the beryllium fluoride BeF2 [I-4m2] was studied in DFT (r2SCAN), where its E_f equals -3.49 eV/atom. Experimentally, BeF2 (quartz type, P3121) has a formation enthalpy of -1026.8 kJ/mol (298 K).
Within DD-r2SCANH, Ca2SiB2O7 [P-421m] is found to have a smallest vertical gap relative to the band gap E_g, both from DD-r2SCANH of 0.14 eV.
Within hybrid DFT (HSE06), K2LiCoBr6 [Fm-3m] is found to have a calculated E_g (direct) of 1.88 eV.
the potassium vanadium oxide K3VO4 [P213] was studied in DD-r2SCANH, where its smallest vertical gap relative to the band gap E_g, both from DD-r2SCANH equals 0.00 eV.
Within the RPA on formation and cohesion (on PBEsol's orbitals), Li5Ca3MnN6 [P31m] is found to have an E_coh (RPA) of 3.52 eV/atom.
Within DFT (r2SCAN), the copper iron sulfide CuFeS2 [Pmc21] is found to have a mass per unit volume of 4.22 g/cm^3, a formation energy with respect to competing phases of 6 meV/atom and a cohesive energy E_c of 4.15 eV/atom. Experimentally, CuFeS2 (tetragonal, I-42d) has a density of 4.2 g/cm³ (298 K).
Within hybrid DFT (HSE06), Ca2MgSi2O7 [P-1] is found to have a net magnetization of 0.00 μ_B/atom.
Within DFT (r2SCAN), the cobalt platinum hydride Co5Pt4H [I-4m2] is found to have a net magnetization of 1.12 μ_B/atom.